DFT results

- hafnium silicide (Hf<sub>2</sub>Si) (space group No. 140), (101)-oriented surface, thickness t = 10.0 Å: DFT (LDA) E<sub>surf</sub> 2.48 J m⁻²
- vacancy-ordered double perovskite Rb2SnBr6 (space group Fm-3m), (111) surface, 19.1 Å film: PET-MAD-S 1.6 (machine-learned potential) E<sub>surf</sub> 0.08 J m⁻²
- (100)-oriented O'3-NaNiO<sub>2</sub> surface, thickness t = 5.0 Å: DFT-PBEsol E<sub>surf</sub> 0.79 J m⁻²
- Al5NP4 (space group Imm2), (100) surface, 3.7 Å film: PBE+D3(BJ) (remark: doubtful: it includes the strain energy of another functional's geometry) E<sub>surf</sub> 0.92 J m⁻²